Computed values

## tetragonal (P42/nmc) ZrO2 with Sc on 12.5% of the cation sites and compensating vacancies on 3.12% of the O sites, clamped to the polar phase's (001) plane at +2% biaxial strain, in its own lowest orientation, one quasi-random Zr28Sc4O62 cell
HSE06 on r2SCAN+rVV10 geometries results
remark: the same calculation in r2SCAN+rVV10 missed its lab check; the polar phase is strongly distorted; the tetragonal cell is distorted, and is tetragonal only on average
film energy relative to the polar orthorhombic phase (Pca2_1) film: -48.8 meV per formula unit

## wurtzite gallium mononitride, complex formed by the Be interstitial and Ga-site Fe (Be_i–Fe_Ga), in its lowest form at each charge
DFT-HSE06 results
remark: not checked against measurements
Ω_rel for q = +1 with EF at the valence-band maximum: 7.2 Å3
relaxation volume at charge +1, Fermi level at the bottom of the conduction band: 13.3 Å3
biaxial strain coefficient of the formation energy ((001) plane, tensile strain positive) in charge state +1, Fermi energy at the valence-band maximum: -89 meV/%
strain derivative of the defect formation energy for uniaxial stress along [100] (tensile strain positive), charge state +1, EF at the VBM, minimum over defect orientations: -32 meV/%
maximum strain derivative of the defect formation energy over orientations, uniaxial tension along [100], charge state +1, Fermi level at the VBM: -27 meV/%

## gas-phase dissociative ionization e⁻ + SeCl(OtBu) → Se(OtBu) + Cl⁺ + 2 e⁻
B2GP-PLYP-D3(BJ)//ωB97X-D3(BJ) results
remark: not checked against measurements
thermodynamic threshold energy at 0 K: 15.44 eV

## (101)-oriented alpha-cristobalite SiO2 with 4.9 Q3 Si-OH surface sites per nm², band of the O-H stretch of weakly hydrogen-bonded OH bonded to Al and Si (one mode per cell) at the reacting site before the step Al-O-H* + HfCl4 → Al-O-HfCl3* + HCl (earlier: AlMe3 monomer binds at O-H and loses Me as CH4, then H2O replaces the grafted group's Me with OH, releasing CH4 (twice)), 1.6 nm² cell
DFT-PBEsol results
remark: not checked against measurements
IR intensity per cell from the dynamic dipole normal to the surface: 0.0 km/mol

## amorphous indium gallium zinc oxide with an atomic ratio of In:Ga:Zn = 1:1:4, O atom (bonded to 4 Zn; 3.85 Å from the defect) at an O vacancy (charge 0; the missing O was bonded to 1 Ga and 2 Zn; nearest metals Ga at 1.5 Å, Zn at 1.7 Å, Zn at 2.2 Å, Zn at 3.1 Å and Zn at 3.2 Å)
DFT-r2SCAN results
remark: not checked against measurements; a learned potential made the glass; with the core hole its sign may differ
initial-state ΔBE(O 1s) vs. the O mean in the defect-free film: -0.26 eV
initial-state chemical shift of the O 1s XPS binding energy from the same atom's defect-free value: 0.13 eV

## Si(110)–SiO2 interface, O atom (bonded to 2 Si at 1.61 to 1.63 Å with an angle of 160°; 3.5 Å from the defect's centre; 2.8 Å into the amorphous SiO2 from the interface) at a Si dangling bond (backed by two O and one Si) with added SH (charge 0; 2.1 Å into the amorphous SiO2 from the interface) in a stack
r2SCAN ΔSCF on HSE06 geometries results
remark: atoms' shifts narrowly missed their lab check; one small model of the interface
O 1s CLS vs. the same atom with the defect absent: 0.19 eV

## α-aluminium oxide, complex formed by the H interstitial and Al-site Si (H_i–Si_Al), net spin 1 μB at charge +1 and 0 μB at charge 0, in a metastable form at charge 0
DD-r2SCAN results
remark: one charge is never the lowest (negative U)
configuration coordinate displacement ΔQ for the +1/0 transition: 2.63 amu^½ Å
largest atomic displacement between the +1 and 0 charge states: 0.30 Å

## bare Co(0001), ordered monolayer of the alcohol C12H26O (R-OH → RO* + ½ H2, R = dodecyl), 4.76 molecules per nm², 1 per cell
BEEF-vdW on rev-vdW-DF2 geometries results
remark: this kind of calculation missed its lab check; such changes were mostly too negative
overlayer-induced change in work function ΔW: -1.95 eV

## amorphous Ga-Zn mixed oxide with a molar Ga-to-Zn ratio of 1:1, O atom (neighbours Ga at 1.81 Å (which has 4 O), Zn at 1.90 Å (4 O), Zn at 1.98 Å (4 O)), defect-free, quenched sample 5, 1 eV broadening, energy scale calibrated to ZnO's measured peak
LAK with a full core hole on r2SCAN geometries results
remark: such values missed their lab check; a learned potential made the glass
O K-edge absorption threshold (taken at a cross-section of 0.25 Mb): 532.23 eV
centroid energy of the O K-edge absorption spectrum between 528 and 548 eV: 538.46 eV
energy position E_max of the only O K-edge XAS maximum: 536.4 eV

## amorphous indium gallium zinc oxide with an atomic ratio of In:Ga:Zn = 2:1:3, O atom (of a hydroxyl; neighbours Ga at 2.02 Å (which has 6 O), Zn at 2.08 Å (4 O); H at 0.987 Å; 0.99 Å from the defect) at interstitial H (charge +1; as a hydroxyl; nearest metals Zn at 2.3 Å, Ga at 2.5 Å, Ga at 2.6 Å, In at 2.6 Å and In at 2.9 Å)
r2SCAN with half a core hole results
remark: such values missed their lab check; a learned potential made the glass
oxygen K-edge absorption threshold shift ΔE relative to the same atom in the absence of the defect: 1.52 eV
O K-edge NEXAFS centroid shift referenced to the same atom without the defect: 0.72 eV

## a free-standing (100) film of 6 cation layers cut from non-polar orthorhombic (Pbcn) ZrO2, indexed on a 5.0 × 5.6 × 5.2 Å cell, with 1 × (O replaced by NH) on each face per 29 Å² cell
one-shot HSE06 on r2SCAN+rVV10 orbitals and geometries results
remark: this method missed its lab check; the Pbcn crystal isn't quite a minimum; it may have no barrier to the lower form; sensitive to the arrangement of H; only metastable; the k-mesh can miss a band edge
average bulk-referenced IP of the two surfaces: 7.47 eV

## amorphous In-Ga mixed oxide with a molar In-to-Ga ratio of 1:1, O atom (neighbours In at 2.04 Å (which has 5 O), In at 2.06 Å (6 O), In at 2.10 Å (5 O); 2.69 Å from the defect) at an O vacancy (charge 0; the missing O was bonded to 3 In and 1 Ga; nearest metals In at 1.7 Å, Ga at 1.8 Å, In at 2.2 Å, In at 2.6 Å and Ga at 3.0 Å), 1 eV broadening, energy scale calibrated to ZnO's measured peak
r2SCAN with half a core hole results
remark: such values missed their lab check; a learned potential made the glass
O K-edge absorption threshold (taken at a cross-section of 0.25 Mb): 531.24 eV
centroid energy of the O K-edge absorption spectrum between 528 and 548 eV: 538.83 eV
X-ray absorption peak energy Ep (O K edge, 1st of 3 peaks): 534.1 eV
energy position of oxygen K-edge XANES peak 2 of 3: 538.8 eV
energy position of peak 3 of 3 in the O K-edge absorption spectrum: 545.9 eV